In2Al4N5As [P3m1, no. 156] was studied in rev-vdW-DF2, where its calculated gap between filled and empty levels equals 0.000 eV.